First-principles data

We ran r2SCAN on Cd1 Cu1 Hf2 (P4/nmm, No. 129) and found that its magnetic moment is 0.00 μ_B/atom.
When B2 TiZn (Pm-3m) is calculated with r2SCAN+rVV10, the ΔE_f is -0.23 eV atom⁻¹.
We ran HSE (33% exact exchange) defect energies in mass action on SnS grown in a hydrogen ambient (10^−2.5 bar, 700 °C, anion share 1) with Tl at a doping level of 10^19.6 cm⁻³ and given a post-growth anneal at 275 °C (remark: hydrogen from H2 or its compound with the anion, whichever gives it the lower chemical potential) and found that its log10 p (cm^-3) is 19.86 and its log10(compensating charge concentration [cm^-3]) is 16.47.
We ran r2SCAN on Ni1 Si1 Y1 (Pnma, No. 62) and found that its mean atomic volume is 17.0 A^3/atom.